## PdNb2S4Se2 in No. 12
rev-vdW-DF2 results
near-Fermi-level density of states (DOS, window half-width ≈ 0.4 eV): 0.181 states/eV per atom

## yttrium indium scandium telluride (YIn3Sc4Te4) in No. 107
PBEsol results
near-Fermi-level density of states (DOS, window half-width ≈ 0.4 eV): 0.885 states/eV per atom
maximum phonon frequency at Γ (simulation cell): 255.9 cm^-1

## vanadium tantalum molybdenum carbide (VTa4MoC6) in No. 164
PBEsol results
near-Fermi-level density of states (DOS, window half-width ≈ 0.4 eV): 0.423 states/eV per atom
polycrystalline shear modulus in the Voigt-Reuss-Hill approximation: 218.8 GPa
Young's modulus E in the Hill approximation: 540.0 GPa
elastic stiffness constant C11: 617.6 GPa
elastic stiffness constant C12: 173.8 GPa
elastic stiffness constant C13: 226.6 GPa

## zirconium chromium germanide (ZrCrGe) in No. 139
TASK results
near-Fermi-level density of states (DOS, window half-width ≈ 0.4 eV): 0.559 states/eV per atom

## palladium aluminum oxide (PdAlO2) in No. 166
HSE06 results
near-Fermi-level density of states (DOS, window half-width ≈ 0.4 eV): 0.075 states/eV per atom

## Co6ZnGaSi4 in P6/mmm
AM05 results
near-Fermi-level density of states (DOS, window half-width ≈ 0.4 eV): 0.827 states/eV per atom
spin polarization near the Fermi level: -9.03 %
largest on-site spin moment: 0.354 Bohr magnetons

## intermetallic Sc4HfTiIr6 in No. 12, +1% biaxial strain in the (100) plane
HSEsol results
near-Fermi-level density of states (DOS, window half-width ≈ 0.4 eV): 0.254 states/eV per atom
energy difference ΔE with respect to the unstrained lattice: 3.952 meV atom⁻¹
mean in-plane stress σ∥ (positive = tensile): 3.835 GPa

## TaTi5C6 in P-3m1
HSEsol results
near-Fermi-level density of states (DOS, window half-width ≈ 0.4 eV): 0.157 states/eV per atom

## Ti4Si3GeS4 in No. 121
OFR2 results
near-Fermi-level density of states (DOS, window half-width ≈ 0.4 eV): 0.255 states/eV per atom

## intermetallic Nb2VAu9 in No. 164
PBEsol+SOC results
remark: doubtful: a missing or small moment may come from starting with too little spin, or none
near-Fermi-level density of states (DOS, window half-width ≈ 0.4 eV): 1.395 states/eV per atom
largest on-site spin moment: 2.522 Bohr magnetons

## GeTe2 in No. 140
HSE06 results
remark: doubtful
near-Fermi-level density of states (DOS, window half-width ≈ 0.4 eV): 0.168 states/eV per atom

## intermetallic Mo3WIr2Ni2 in No. 42
PBEsol results
near-Fermi-level density of states (DOS, window half-width ≈ 0.4 eV): 0.747 states/eV per atom
polycrystalline shear modulus in the Voigt-Reuss-Hill approximation: 143.4 GPa
Young's modulus E in the Hill approximation: 372.0 GPa
maximum phonon frequency at Γ (simulation cell): 253.3 cm^-1
enthalpy of mixing ΔH_mix from the Pmmm end members Mo2IrNi and W2IrNi: -2.238 meV atom⁻¹
ν_VRH: 0.297